First-principles data

crystal	symmetry	method	mean bond length between the W site and its 6 nearest neighbours [Å]
Pt₃S₈W	C2/m, monoclinic	rVV10	2.456
Nb2WTe6	C2/m	r2SCAN+D3(BJ)	2.805
Pt₃Se₈W	C2/m, monoclinic	r2SCAN+rVV10	2.532
PtSe₄W	C2/m, monoclinic	r2SCAN+rVV10	2.538
Y4SnWS2	P2/m	r2SCAN meta-GGA	3.049
Hf₂S₄Se₂W	Cm, monoclinic	rev-vdW-DF2	2.480
S₃Se₃VW₂	Cm, monoclinic	rev-vdW-DF2	2.493
TaTiVWS8	P2/m	r2SCAN+D3(BJ)	2.418
Se₆Ti₂W	C2/m, monoclinic	r2SCAN+rVV10	2.552
S₅SeSn₂W	Cm, monoclinic	r2SCAN+rVV10	2.474
WPd2Se6	C2/m	r2SCAN+rVV10	2.527